Within rev-vdW-DF2, I substituting for one Si atom in the outermost layer of the Mo/Si-terminated tetragonal MoSi2(110) surface (I relaxes off the site) is found to have a Δz of I from the topmost clean-surface atoms (positive outward) of 2.03 Å, an off-center displacement of I of 2.30 Å, a d_min(I–Si) of 2.76 Å, a d_min(I–Mo) of 3.05 Å, a Bader charge on I of -0.40 e and a largest shift in a host atom's position of 0.25 Å.